{"compound": "rubidium tetraperoxoniobate", "space_group": "I-42m, no. 121", "method": "DFT (r2SCAN)", "avg. on-site spring constant k of Rb [N/m]": 41, "avg. on-site spring constant k of Nb [N/m]": 684, "avg. on-site spring constant k of O [N/m]": 216}
{"compound": "CuEuP", "space_group": "P63/mmc, no. 194", "method": "DFT (r2SCAN)", "avg. on-site spring constant k of Eu [N/m]": 86, "avg. on-site spring constant k of Cu [N/m]": 95, "avg. on-site spring constant k of P [N/m]": 125}
{"compound": "PbTl4I6", "space_group": "Pbam, no. 55", "method": "r2SCAN+rVV10", "avg. on-site spring constant k of Tl [N/m]": 21, "avg. on-site spring constant k of Pb [N/m]": 52, "avg. on-site spring constant k of I [N/m]": 33}
{"compound": "YSr2SbO6", "space_group": "P21/c, no. 14", "method": "DFT (r2SCAN)", "avg. on-site spring constant k of Sr [N/m]": 105, "avg. on-site spring constant k of Y [N/m]": 273, "avg. on-site spring constant k of Sb [N/m]": 592, "avg. on-site spring constant k of O [N/m]": 184}
{"compound": "Ca5Ge3O11", "space_group": "P-1, no. 2", "method": "DFT (r2SCAN)", "avg. on-site spring constant k of Ca [N/m]": 133, "avg. on-site spring constant k of Ge [N/m]": 590, "avg. on-site spring constant k of O [N/m]": 228}
{"compound": "ferroelectric lithium tantalate", "space_group": "R3c, no. 161", "method": "DFT (r2SCAN)", "avg. on-site spring constant k of Li [N/m]": 49, "avg. on-site spring constant k of Ta [N/m]": 521, "avg. on-site spring constant k of O [N/m]": 232}
{"compound": "NbAl3Sr3Si2O14", "space_group": "P321, no. 150", "method": "DFT (r2SCAN)", "avg. on-site spring constant k of Sr [N/m]": 112, "avg. on-site spring constant k of Al [N/m]": 419, "avg. on-site spring constant k of Nb [N/m]": 495, "avg. on-site spring constant k of Si [N/m]": 756, "avg. on-site spring constant k of O [N/m]": 283}
{"compound": "Ho2Cu(SO4)2(TeO3)2", "space_group": "P-1", "method": "DFT (r2SCAN)", "avg. on-site spring constant k of Ho [N/m]": 209, "avg. on-site spring constant k of Cu [N/m]": 206, "avg. on-site spring constant k of Te [N/m]": 463, "avg. on-site spring constant k of S [N/m]": 1233, "avg. on-site spring constant k of O [N/m]": 303}
{"compound": "Zn3Sn2O7", "space_group": "Cmc21", "method": "DFT (r2SCAN)", "avg. on-site spring constant k of Zn [N/m]": 154, "avg. on-site spring constant k of Sn [N/m]": 411, "avg. on-site spring constant k of O [N/m]": 212}
{"compound": "ZnCs3Br5", "space_group": "I4/mcm, no. 140", "method": "r2SCAN+rVV10", "avg. on-site spring constant k of Cs [N/m]": 26, "avg. on-site spring constant k of Zn [N/m]": 115, "avg. on-site spring constant k of Br [N/m]": 48}
{"compound": "La(CO3)(OH)", "space_group": "P212121", "method": "DFT (r2SCAN)", "avg. on-site spring constant k of La [N/m]": 194, "avg. on-site spring constant k of H [N/m]": 263, "avg. on-site spring constant k of C [N/m]": 906, "avg. on-site spring constant k of O [N/m]": 376}
{"compound": "NaYPO4F", "space_group": "C2/m, no. 12", "method": "DFT (r2SCAN)", "avg. on-site spring constant k of Na [N/m]": 36, "avg. on-site spring constant k of Y [N/m]": 250, "avg. on-site spring constant k of P [N/m]": 1036, "avg. on-site spring constant k of O [N/m]": 337, "avg. on-site spring constant k of F [N/m]": 100}
{"compound": "MgRb4F6", "space_group": "R-3c, no. 167", "method": "DFT (r2SCAN)", "avg. on-site spring constant k of Rb [N/m]": 48, "avg. on-site spring constant k of Mg [N/m]": 179, "avg. on-site spring constant k of F [N/m]": 66}
{"compound": "thorium tritelluride", "space_group": "P21/m, no. 11", "method": "r2SCAN+rVV10", "avg. on-site spring constant k of Th [N/m]": 155, "avg. on-site spring constant k of Te [N/m]": 87}
{"compound": "yttrium hexacyanocobaltate", "space_group": "P63/mmc, no. 194", "method": "DFT (r2SCAN)", "avg. on-site spring constant k of Y [N/m]": 247, "avg. on-site spring constant k of Co [N/m]": 616, "avg. on-site spring constant k of C [N/m]": 761, "avg. on-site spring constant k of N [N/m]": 671}
{"compound": "AlB2-type MgB2", "space_group": "P6/mmm", "method": "DFT (r2SCAN)", "avg. on-site spring constant k of Mg [N/m]": 120, "avg. on-site spring constant k of B [N/m]": 235}
{"compound": "epsilon-silver vanadium oxide", "method": "DFT (r2SCAN)", "avg. on-site spring constant k of Ag [N/m]": 55, "avg. on-site spring constant k of V [N/m]": 553, "avg. on-site spring constant k of O [N/m]": 235}
{"compound": "Sn2Y", "space_group": "Cmcm, no. 63", "method": "DFT (r2SCAN)", "avg. on-site spring constant k of Y [N/m]": 98, "avg. on-site spring constant k of Sn [N/m]": 80}
{"compound": "Tl2Ni(SO4)2·6H2O", "space_group": "P21/c", "method": "r2SCAN+U", "avg. on-site spring constant k of Tl [N/m]": 29, "avg. on-site spring constant k of Ni [N/m]": 230, "avg. on-site spring constant k of H [N/m]": 259, "avg. on-site spring constant k of S [N/m]": 1189, "avg. on-site spring constant k of O [N/m]": 437}
{"compound": "γ-indium(III) selenide", "space_group": "P61, no. 169", "method": "r2SCAN+rVV10", "avg. on-site spring constant k of In [N/m]": 131, "avg. on-site spring constant k of Se [N/m]": 110}
{"compound": "CsFe2S3", "space_group": "Cmcm", "method": "r2SCAN+rVV10", "avg. on-site spring constant k of Cs [N/m]": 29, "avg. on-site spring constant k of Fe [N/m]": 191, "avg. on-site spring constant k of S [N/m]": 131}
{"compound": "Cu2WS4", "space_group": "P-42m", "method": "r2SCAN+rVV10", "avg. on-site spring constant k of Cu [N/m]": 102, "avg. on-site spring constant k of W [N/m]": 526, "avg. on-site spring constant k of S [N/m]": 177}
{"compound": "Co4BaSb2O12", "space_group": "I4/m, no. 87", "method": "r2SCAN+U", "avg. on-site spring constant k of Ba [N/m]": 73, "avg. on-site spring constant k of Co [N/m]": 497, "avg. on-site spring constant k of Sb [N/m]": 580, "avg. on-site spring constant k of O [N/m]": 275}
{"compound": "defect chalcopyrite HgGa2Se4", "space_group": "I-4", "method": "r2SCAN+rVV10", "avg. on-site spring constant k of Hg [N/m]": 73, "avg. on-site spring constant k of Ga [N/m]": 156, "avg. on-site spring constant k of Se [N/m]": 129}
{"compound": "TiRa3S5", "space_group": "I4/mcm, no. 140", "method": "r2SCAN+rVV10", "avg. on-site spring constant k of Ra [N/m]": 64, "avg. on-site spring constant k of Ti [N/m]": 333, "avg. on-site spring constant k of S [N/m]": 99}
{"compound": "magnesium imide", "space_group": "P6/m, no. 175", "method": "DFT (r2SCAN)", "avg. on-site spring constant k of Mg [N/m]": 180, "avg. on-site spring constant k of N [N/m]": 371, "avg. on-site spring constant k of H [N/m]": 232}
{"compound": "rubidium hexatitanate", "space_group": "C2/m, no. 12", "method": "DFT (r2SCAN)", "avg. on-site spring constant k of Rb [N/m]": 57, "avg. on-site spring constant k of Ti [N/m]": 367, "avg. on-site spring constant k of O [N/m]": 210}
{"compound": "Sm3Au3Bi4", "space_group": "I-43d", "method": "r2SCAN+rVV10", "avg. on-site spring constant k of Sm [N/m]": 79, "avg. on-site spring constant k of Au [N/m]": 102, "avg. on-site spring constant k of Bi [N/m]": 110}
{"compound": "VTaSr2O6", "space_group": "I4/m, no. 87", "method": "r2SCAN+U", "avg. on-site spring constant k of Sr [N/m]": 99, "avg. on-site spring constant k of Ta [N/m]": 517, "avg. on-site spring constant k of V [N/m]": 324, "avg. on-site spring constant k of O [N/m]": 200}
{"compound": "Al2FeTeO8", "space_group": "Cmmm, no. 65", "method": "r2SCAN+U", "avg. on-site spring constant k of Fe [N/m]": 521, "avg. on-site spring constant k of Al [N/m]": 288, "avg. on-site spring constant k of Te [N/m]": 758, "avg. on-site spring constant k of O [N/m]": 288}
{"compound": "VS3", "space_group": "P21/m", "method": "r2SCAN+rVV10", "avg. on-site spring constant k of V [N/m]": 236, "avg. on-site spring constant k of S [N/m]": 174}
{"compound": "WAl2O6", "space_group": "P-31m, no. 162", "method": "DFT (r2SCAN)", "avg. on-site spring constant k of Al [N/m]": 309, "avg. on-site spring constant k of W [N/m]": 646, "avg. on-site spring constant k of O [N/m]": 277}